DFT results

MgBeSe2(010) surface in Cm, 9.6-Å-thick slab by DFT-LDA => ionization potential 6.1 eV
V2AlC MAX phase in P63/mmc, Mn(V) defect, 1/16 substitution by GGA-PBEsol => substitution energy 0.9 eV
Sn3Si4Ge7 in R3, Sb(Ge) defect (site 2 of 3), 1/14 substitution by rev-vdW-DF2 (remark: doubtful: the k-mesh, or the interpolation on it, may be too coarse) => substitution energy 0.5 eV
HfSnS2Se2 in C2/m, Sb(Sn) defect (next to 4 S and 2 Se), 1/4 substitution by BEEF-vdW (remark: doubtful: the moment doesn't fit the electron count, so bands are partly filled on this k-mesh) => net spin moment of the cell 0.558 μB, largest spin moment on one atom 0.075 μB